## a-InGaZnO4 (low density, 5.24 g/cc), In atom (neighbours O at 2.06, 2.07, 2.11 and 2.30 Å; H at 1.79 Å; nearest metal Ga at 3.04 Å; 1.79 Å from the defect) at an O vacancy holding two H (charge +2; as one H on metal and a hydroxyl; the missing O was bonded to 2 In and 2 Zn; nearest metals In at 2.0 Å, In at 2.2 Å, Zn at 2.2 Å, Zn at 2.3 Å and Ga at 3.4 Å)
r2SCAN ΔSCF results
remark: not checked against measurements; a learned potential made the glass; without the cell's charged background, about 0.2 eV higher per unit of positive charge
core-electron binding energy shift ΔCEBE of In 3d from the In mean in the defect-free film: 0.35 eV